Calculated properties

Ba$_3$Ag$_2$Sn$_3$ (Cmcm) by r2SCAN => mean atoms-in-molecules (AIM) charge on Ba 1.25 e, mean atoms-in-molecules (AIM) charge on Ag -0.59 e, mean atoms-in-molecules (AIM) charge on Sn -0.86 e
Ni$_5$SbSe$_2$ (I4/mmm), 121Sb Mössbauer parameters by r2SCAN+rVV10 => antimony isomer shift referenced to InSb 3.32 mm/s, quadrupolar coupling constant at the Sb nucleus 0.32 mm/s, V$_{zz}$(Sb) -0.74 ×10²¹ V/m², asymmetry parameter η of the Sb EFG tensor 0.00
Pb2PaCl8 (C2/m) by r2SCAN+rVV10 => conduction-band effective mass along b 23 m_e
Pd$_{12}$ZnBi$_3$ (P4/mmm) by r2SCAN => average interband ε₂ between 800 and 2500 nm 45
La$_3$CF$_5$ (C2/c) by r2SCAN => energy offset between the first and second valence bands 0.00 eV
C$_2$PN$_3$Cl$_4$ (Cmcm) by r2SCAN+rVV10 => closest C–N contact distance 1.31 Å, closest P–N contact distance 1.62 Å, closest C–Cl contact distance 1.74 Å, closest P–Cl contact distance 1.98 Å
Na$_3$Bi$_2$SbTe$_6$ (C2/m) by r2SCAN+rVV10 => mean atomic volume 31.9 A^3/atom
K$_2$Bi$_2$PaS$_6$ (C2/m) by r2SCAN+rVV10 => electron effective mass 1.30 m_e
La3Cu4P4 (Immm) by r2SCAN => formation energy from the elements -0.97 eV per atom
NiAu$_5$ (C2/m) by r2SCAN => elastic constant C$_{46}$ -6.6 GPa
La$_4$BiTeSe$_2$ (P2/m) by r2SCAN+rVV10 => occupied Bi 6p band centre relative to E$_F$ -2.26 eV, electron occupation of the 5s subshell per tellurium atom 1.6, occupied Te 5s band centre relative to E$_F$ -12.07 eV, electron occupation of the 5p subshell per tellurium atom 4.4, occupied Te 5p band centre relative to E$_F$ -3.78 eV, electron occupation of the 4p subshell per selenium atom 4.4
Rb5Pu2F12 (C2/m) by r2SCAN+U => computed band gap 0.00 eV
Y$_3$Mg$_3$IrCuZn (P-6) by r2SCAN => elastic shear modulus 25.4 GPa, Young's modulus E 67.5 GPa, Poisson's coefficient ν 0.33, ρ$_{calc}$ 5.65 g/cm³, hydrostatic bulk modulus 65.2 GPa, universal anisotropy factor A$_U$ 1.2
C$_{14}$H$_{10}$N$_2$O$_2$ (P-1) by r2SCAN+rVV10 => mean atomic volume 9.5 A^3/atom
MnNi$_5$Ga$_2$ (I4/mmm) by r2SCAN => mean atomic volume 11.6 A^3/atom
Ag$_3$TcBr$_2$Cl$_6$ (C2/m) by r2SCAN+rVV10 => formation energy from the elements -0.74 eV per atom